Calculated properties

With r2SCAN, we obtain for orthorhombic FeSO4(100) surface in Pmn21 (t_film = 11.9 Å) (remark: not the ground state) a magnetic moment per atom of 0.7 Bohr magnetons per atom.
Calculations on monoclinic Fe2Co2Al7(010) surface in C2/m (t_film = 11.1 Å) with r2SCAN yield a magnetic moment per atom of 0.5 Bohr magnetons per atom.